First-principles data

| Formula | Case | Theory | Remark | Result |
|---|---|---|---|---|
| amorphous HfO2 with 6.7 OH/nm² | reaction C2H5* → C2H4 + H* at a full inhibitor layer of iodoethane (bound by EtI → C2H5* + I*; 1.7 per nm²), slab cell with a surface area of 1.19 nm² | r2SCAN+rVV10 | one patch of a glass that a learned potential made | Bader charge of the reacting H atom at the transition state 0.41 e |
| amorphous Si3N4 with surface densities of 4.3 NH2 and 4.3 NH per nm² | reaction N-H* + Ta(NtBu)(NMe2)3 → N-Ta(NtBu)(NMe2)2* + HNMe2 (Ta(NtBu)(NMe2)3 = (tert-butylimido)tris(dimethylamido)tantalum), slab cell with a surface area of 1.16 nm² | r2SCAN+rVV10 | crowded by its periodic images; one patch of a glass that a learned potential made; the slab has a lower form | Bader charge of the reacting H atom at the transition state 0.47 e; Bader charge of the reacting Ta atom at the transition state 2.54 e |
| amorphous SiO2 with 4.1 OH/nm² | reaction O-H* + RuO4 → O-RuO3(OH)* at a full inhibitor layer of butyl(dimethylamino)dimethylsilane (bound by SiMe2(nBu)(NMe2) + H* → SiC6H15* + C2H7N; 2.1 per nm²), slab cell with a surface area of 1.45 nm² | r2SCAN+rVV10 | one patch of a glass that a learned potential made; the slab has a lower form | Bader charge of the reacting H atom at the transition state 0.64 e; Bader charge of the reacting Ru atom at the transition state 2.41 e |
| amorphous Al2O3 with 7.2 OH per nm² | reaction [C2H2N3]H* + MoCl5 → [C2H2N3]MoCl4* + HCl at a full inhibitor layer of 1,2,4-triazole (bound by triazole + OH* → C2H2N3* + H2O; 2.7 per nm²), 1.11 nm² cell | r2SCAN+rVV10 | one patch of a glass that a learned potential made; the slab has a lower form | Bader charge of the reacting H atom at the transition state 0.47 e; Bader charge of the reacting N atom at the transition state -0.87 e; Bader charge of the reacting Mo atom at the transition state 2.11 e; Bader charge of the reacting Cl atom at the transition state -0.46 e |